DFT results

When Si_Al-Sc_Al in wurtzite aluminum nitride in P63mc (charge +1, atom: Si with 4 N at 1.75 to 1.78 Å, part of the defect) is calculated with DFT (r2SCAN), the ground-state Bader charge of Si is 3.02 e.
We ran DFT (r2SCAN) on Si_Ga-Mg_Ga in beta-gallium oxide (charge 0, on the Ga site with 6 O at 1.94 to 2.07 Å and the Ga site with 4 O at 1.84 to 1.87 Å, atom: Si with 4 O at 1.63 to 1.67 Å, part of the defect) and found that its ground-state Bader charge of Si is 3.20 e.
When V_O-Si_Hf in zircon-type hafnium silicate (charge +2) is calculated with DFT (r2SCAN), the Q_Si (Bader, single atom at r = 1.3 Å from the defect centre) is 3.23 e, the mean QTAIM charge q(O) of 3 atoms 1.7 Å from the centre of the defect is -1.58 e, the Q_O (Bader, single atom at r = 2.5 Å from the defect centre) is -1.48 e, the Q_O (Bader, single atom at r = 2.7 Å from the defect centre) is -1.57 e, the Q_Hf (Bader, single atom at r = 2.9 Å from the defect centre) is 2.71 e and the mean QTAIM charge q(O) of 2 atoms 2.9 Å from the centre of the defect is -1.55 e.
We ran r2SCAN on r2SCAN+rVV10 geometries on a surface Si atom (bonded to 3 Co and 2 Si, and to Br and Ti of the adsorbate; 0.1 Å below the adsorbate-free surface's top heavy atom; one of 2 alike) beside intact adsorbed TiBr4 on Si-terminated bare CoSi2(111) surface (outermost trilayer Si-Co-Si) (coverage 0.91 per nm²) (remark: partly dissociated, with a bond stretched by over 18%; at best metastable, as a reacted form is lower) and found that its ground-state Bader charge of Si is 0.70 e and its final-state Bader charge of Si, including the core-hole charge is -0.29 e.
When a surface Si atom (bonded to 3 N, and to Cl of the adsorbate; 0.1 Å below the adsorbate-free surface's top heavy atom) beside the adsorbed product of the step SiCl3* → SiCl2* + Cl* (earlier: Si2Cl6 dissociates at its bond to SiCl3; SiCl3 = trichlorosilyl) on bare β-Si3N4(0001) (coverage 0.67 per nm²) is calculated with r2SCAN on r2SCAN+rVV10 geometries (remark: the surface is metastable, as it has a lower form; the product may have lower forms), the ground-state Bader charge of Si is 3.02 e and the final-state Bader charge of Si, including the core-hole charge is 2.83 e.
We ran DFT (r2SCAN) on V_C-Ga_Si in 4H-silicon carbide (4H polytype, charge -1, on the C site with 4 Si at 1.89 Å and the Si site with 4 C at 1.89 to 1.90 Å, atom: Si with 3 C at 1.88 to 1.97 Å, 1.9 Å from the defect) (remark: the vacancy's electrons may be shared out unevenly) and found that its ground-state Bader charge of Si is 1.80 e and its change in Si Bader charge relative to the perfect crystal is -0.96 e.
When Si_Hf-N_O in HfZrO4 (HZO) in Pc (polar orthorhombic phase, Hf and Zr in alternate (001) planes, charge +3, on the O site with 2 Hf at 2.04 to 2.13 Å and 1 Zr at 2.17 Å, atom: Si with 4 O at 1.69 to 1.80 Å and 1 N at 1.81 Å, part of the defect) is calculated with DFT (r2SCAN), the ground-state Bader charge of Si is 3.16 e.
When a Si atom (bonded to 3 Rh of the surface) of intact adsorbed SiH2 on pristine rhodium (111) substrate (coverage 1.01 per nm²) is calculated with r2SCAN on r2SCAN+rVV10 geometries (remark: partly dissociated, with a bond stretched by over 18%; at best metastable, as a reacted form is lower), the ground-state Bader charge of Si is 1.10 e, the final-state Bader charge of Si, including the core-hole charge is 0.29 e and the screening electrons gained by the adsorbate with the core hole (Bader count, which overstates charge transfer) is 1.81.
When a Si atom (bonded to 2 H, and to O of the surface) of intact adsorbed SiH2 on silanol-terminated α-quartz SiO2(0001) slab (geminal SiOH: 9.7 nm⁻²) (coverage 0.70 per nm²) is calculated with r2SCAN on r2SCAN+rVV10 geometries, the ground-state Bader charge of Si is 1.49 e, the final-state Bader charge of Si, including the core-hole charge is 1.24 e and the screening electrons gained by the adsorbate with the core hole (Bader count, which overstates charge transfer) is 0.35.